First-principles data

Calculations on SiBr3 adsorbed on Mo(111) with rev-vdW-DF2 yield a smallest bond length between Br of the adsorbate and Mo of the surface of 2.72 Å, a smallest bond length between Si of the adsorbate and Mo of the surface of 2.35 Å and a longest Br-Si bond length in the adsorbate of 2.42 Å.